compound, system, functional, remark, quadrupole coupling C_Q of ¹¹⁵In [MHz]
a-InGaZnO4 at a low density of 5.24 g/cm³, "In atom (bonded to 4 O and 1 H; to 5 O without the defect; 1.81 Å from the defect) at an O vacancy holding one H (charge -1; as H on metal; the missing O was bonded to 1 In and 2 Zn; nearest metals Zn at 1.9 Å, In at 2.4 Å, Zn at 2.8 Å, Ga at 3.2 Å and Ga at 3.4 Å)", HSE06 on r2SCAN geometries, "such values missed their lab check, which had only other elements; a learned potential made the glass; metals trap two of the electrons, and in HSE06 such forms are almost never as stable as charge +1", 384